DFT results

According to r2SCAN with semicore states, an O atom (bonded to 3 In at 2.04 to 2.13 Å) in a-InGaO (In:Ga = 3:1) (defect-free, melt-quenched sample 3) (remark: such values missed their lab check; a learned potential made the glass) has a ¹⁷O quadrupolar coupling constant C_Q of 5.74 MHz.
At the RPBE//rev-vdW-DF2 level, the conversion of adsorbed IrF6 and adsorbed boron into adsorbed IrF5 and adsorbed BF on Ir(111) (remark: the saddle is only one stage's, and another may be higher; DFT didn't follow the whole path) shows a ΔE‡ from the separately adsorbed reactants of 0.29 eV.
According to r2SCAN meta-GGA, an O atom (bonded to 3 Ga; 2.87 Å from the defect) at interstitial H (charge +1; as a hydroxyl; nearest metals Zn at 2.2 Å, Zn at 2.4 Å, In at 2.5 Å, Ga at 2.7 Å and Ga at 2.8 Å) in InGaZnO4 (amorphous) (remark: such values missed their lab check; a learned potential made the glass) has a ¹⁷O quadrupolar coupling constant C_Q of 3.17 MHz and a η (EFG) of 0.25.
According to r2SCAN+rVV10, the etch step (*Si)3SiF + HCl(g) → (*Si)2SiClF + *SiH (HCl breaking the Si-Si back bond) on Si(111):H with one H per top Si (surface area of 1.15 nm² per cell) has a difference in zero-point energy between the transition state and the adsorbed state (TS minus adsorbed) of -0.06 eV, a ZPVE correction to the saddle-point energy relative to isolated reactants of -0.02 eV, a zero-point energy correction to the pre-reaction adsorption energy of 0.04 eV and a ZPE(product) − ZPE(separated reactants) of 0.07 eV.
At the r2SCAN+rVV10 level, the reaction AlEt3 → AlEt2* + Et* (AlEt3 = triethylaluminium) at a full inhibitor layer of (dimethylamino)trimethylsilane (bound by SiMe3(NMe2) → SiC5H14N* + ½ H2; 1.9 per nm²) on bare Ru(0001) slab (A = 1.57 nm² per cell) (remark: not checked against measurements; the inhibitors move aside, over an unknown barrier; the top may be a constrained point on the way into the layer) shows an E_TS − E(separated reactants) of -0.10 eV.
According to r2SCAN ΔSCF on HSE06 geometries, an O atom (bonded to 3 Al at 1.75 to 1.88 Å; 5.2 Å into the amorphous Al2O3 from the interface) in a stack of amorphous Al2O3 on amorphous SiO2 (remark: atoms' shifts narrowly missed their lab check; one small model of the interface) has an O 1s CLS vs. mean BE inside a-Al2O3 of 0.00 eV.
At the r2SCAN+rVV10 with HSE06 band edges level, an interstitial Si atom (Si_i) in 2H-MoS2 (remark: a lower state may be missing) shows a zero-phonon line energy E_ZPL for capture of a hole by the defect with charge +1 of 0.83 eV, a reorganisation energy λ for hole capture by a centre of charge +1 of 0.03 eV and a photoluminescence linewidth at room temperature for recombination of a valence-band hole with the defect in charge state +1 of 0.10 eV.
According to G₀W₀@r2SCAN + r2SCAN relaxation energies, an interstitial Cr atom (Cr_i) in BN [F-43m] (remark: a lower state may be missing; less sure for a partly filled d or f shell; the host's gap may be too narrow; not converged with the cell's size; not checked against measurements) has a (+/0) defect level above the top of the valence band of 3.41 eV.
According to ωB97X-D3(BJ), gaseous Hf(OEt)2⁻ (doublet, anion of: diethoxohafnium) has a zero-point vibrational energy (ZPVE) of 3.775 eV.
According to RPBE//rev-vdW-DF2, the surface reaction CH3NC(CH3)NCH2_ads → CH3NC(CH3)NCH_ads + H_ads on CoAl(110), Al/Co termination (remark: not checked against measurements) has a ΔE_rxn (species adsorbed separately) of -0.67 eV.
At the ωB97M-V/SMD//B3LYP-D4 level, Si–N bond rupture upon HF attack on the silicon nitride model compound Si(OH)3-NHSi(OH)3 in aqueous media (3 extra explicit H2O, [etchant] = 1 M, associative pathway) (remark: this method missed its lab check) shows an electronic energy of the pre-reaction complex with respect to the separated reactants of -49.9 kJ mol⁻¹, an electronic energy of the first saddle point (Si–F bond formation) measured from the separated reactants of -33.7 kJ mol⁻¹, a relative electronic energy of the adduct intermediate (separated reactants set to zero) of -94.7 kJ mol⁻¹, an electronic energy change from the isolated reactants to transition state 2 (Si-N bond dissociation) of -75.2 kJ mol⁻¹ and an electronic energy change from the isolated reactants to the product complex of -107.1 kJ mol⁻¹.
According to r2SCAN meta-GGA, a Zn atom (bonded to 4 O; 2.93 Å from the defect) at interstitial H (charge +1; as a hydroxyl; nearest metals Zn at 2.4 Å, In at 2.4 Å, Zn at 2.6 Å, Ga at 2.7 Å and Zn at 2.9 Å) in non-crystalline In–Ga–Zn oxide with [In]:[Ga]:[Zn] = 2:2:1 (remark: such values missed their lab check; a learned potential made the glass) has a ⁶⁷Zn C_Q of -15.0 MHz and a η (EFG) of 0.77.
At the r2SCAN+rVV10 level, a C atom (in C6H14NSi; bonded to 3 H and C; one of 4 alike) of reacted SiH3(NiPr2) (split into C6H14NSi (on Rh) and 3 × H (on Rh)) on Rh(111) (clean surface) (θ = 1.01 nm⁻²) (remark: other products may be lower) shows a r(C-H) of 1.09 Å, a bond length d(C-C) of 1.53 Å and a height above the topmost non-hydrogen atom of the adsorbate-free surface of 4.2 Å.
At the rev-vdW-DF2//r2SCAN+rVV10 level, atomic Cl adsorbed on 4H-SiC(0001), with one H on each top Si atom (coverage 1.02 per nm²) (remark: not checked against measurements; at best metastable, as a reacted form is lower in r2SCAN+rVV10; a bond of the surface opens) shows an adsorption energy, defined as E(adsorbate/surface) − E(surface) − E(free adsorbate) of -0.02 eV and an adsorption energy with respect to 1/2 Cl2(g) of 1.40 eV.
At the PBE0-D3(BJ)//ωB97X-D3(BJ) level, gaseous Mo(CO)6 (name: hexacarbonylmolybdenum) shows an ionisation energy (vertical) of 8.68 eV and an adiabatic ionisation potential (AIP) of 8.42 eV.
According to ωB97M-V without VV10//ωB97X-D3(BJ), gaseous TaCl3(OtBu) (name: (tert-butoxo)trichlorotantalum) has a permanent dipole moment (PDM) of 4.28 D.